First-principles data

neptunium trioxide in I4/mcm by r²SCAN => mean atomic volume 17.9 Å^3/atom
In2O3: In2O3 with 4 O added, in charge state −2, structure 81c8f2 by PBEsol => E − E_start -0.13 eV